Simulation summary

DFT-r2SCAN predicts that an O atom (bonded to 2 In, 1 Ga and 1 Zn; 3.80 Å from the defect) at an O vacancy holding two H (charge +2; as one H on metal and a hydroxyl; the missing O was bonded to 2 In, 1 Ga and 1 Zn; nearest metals Ga at 1.9 Å, In at 2.2 Å, In at 2.6 Å, Zn at 2.6 Å and Zn at 3.5 Å) in a-InGaZnO$_4$ at a low density of 4.75 g/cm³ (remark: not checked against measurements; a learned potential made the glass; without the cell's charged background, about 0.2 eV higher per unit of positive charge; with the core hole its sign may differ) has an initial-state O 1s binding-energy shift (relative to its element's mean in the defect-free film) of 0.24 eV and an initial-state O 1s binding-energy shift (relative to the same atom without the defect) of 0.34 eV.
DFT-r2SCAN predicts that an O atom (bonded to 4 Zn; 3.06 Å from the defect) at an O vacancy (charge 0; the missing O was bonded to 1 Ga and 3 Zn; nearest metals Zn at 1.5 Å, Zn at 1.6 Å, Zn at 1.9 Å, Ga at 2.6 Å and Zn at 3.1 Å) in amorphous In-Ga-Zn oxide (In:Ga:Zn = 1:3:6) (remark: not checked against measurements; a learned potential made the glass; includes a lasting rearrangement of the glass; with the core hole its sign may differ) has an initial-state O 1s binding-energy shift (relative to its element's mean in the defect-free film) of -0.07 eV and an initial-state O 1s binding-energy shift (relative to the same atom without the defect) of -0.18 eV.
DFT-r2SCAN gives an O atom (of a hydroxyl; neighbours Ga at 1.95 Å (which has 4 O), Zn at 2.02 Å (4 O), Zn at 2.25 Å (5 O); H at 0.979 Å; 0.98 Å from the defect) at interstitial H (charge -1; as a hydroxyl; nearest metals Ga at 2.3 Å, Zn at 2.5 Å, Zn at 2.5 Å, Zn at 2.5 Å and Ga at 2.6 Å) in amorphous InGaZnO_x (In/Ga/Zn molar ratio 4/2/3) (remark: not checked against measurements; a learned potential made the glass; it may ionize in a larger cell; metals trap two of the electrons, and in HSE06 such forms are almost never as stable as charge +1; without the cell's charged background, about 0.2 eV higher per unit of positive charge; with the core hole its sign may differ) an initial-state O 1s binding-energy shift (relative to its element's mean in the defect-free film) of 1.18 eV and an initial-state O 1s binding-energy shift (relative to the same atom without the defect) of 0.94 eV.
DFT-r2SCAN gives an O atom (bonded to 2 In and 1 Zn; 3.91 Å from the defect) at interstitial H (charge +1; as a hydroxyl; nearest metals In at 2.6 Å, In at 2.6 Å, In at 2.7 Å, Ga at 2.8 Å and Ga at 2.9 Å) in amorphous In-Ga-Zn oxide (In:Ga:Zn = 3:1:2) (remark: not checked against measurements; a learned potential made the glass; without the cell's charged background, about 0.2 eV higher per unit of positive charge; with the core hole its sign may differ) an initial-state O 1s binding-energy shift (relative to its element's mean in the defect-free film) of -0.43 eV and an initial-state O 1s binding-energy shift (relative to the same atom without the defect) of 0.27 eV.
DFT-r2SCAN predicts that an O atom (bonded to 3 Ga; 3.38 Å from the defect) at an O vacancy (charge 0; the missing O was bonded to 4 Ga; nearest metals Ga at 1.5 Å, Ga at 1.8 Å, Ga at 2.3 Å, Ga at 2.3 Å and Ga at 3.4 Å) in amorphous Ga$_2$O$_3$ (remark: not checked against measurements; a learned potential made the glass; with the core hole its sign may differ) has an initial-state O 1s binding-energy shift (relative to its element's mean in the defect-free film) of -0.16 eV and an initial-state O 1s binding-energy shift (relative to the same atom without the defect) of 0.13 eV.
DFT-r2SCAN predicts that an O atom (bonded to 3 In and 1 Zn; 3.67 Å from the defect) at interstitial H (charge -1; as a hydroxyl; nearest metals Zn at 2.4 Å, In at 2.6 Å, Zn at 2.6 Å, In at 2.7 Å and Zn at 2.9 Å) in amorphous InGaZnO_x (In/Ga/Zn molar ratio 5/1/3) (remark: not checked against measurements; a learned potential made the glass; it may ionize in a larger cell; metals trap two of the electrons, and in HSE06 such forms are almost never as stable as charge +1; includes a lasting rearrangement of the glass; without the cell's charged background, about 0.2 eV higher per unit of positive charge; with the core hole its sign may differ) has an initial-state O 1s binding-energy shift (relative to its element's mean in the defect-free film) of -0.49 eV and an initial-state O 1s binding-energy shift (relative to the same atom without the defect) of -0.12 eV.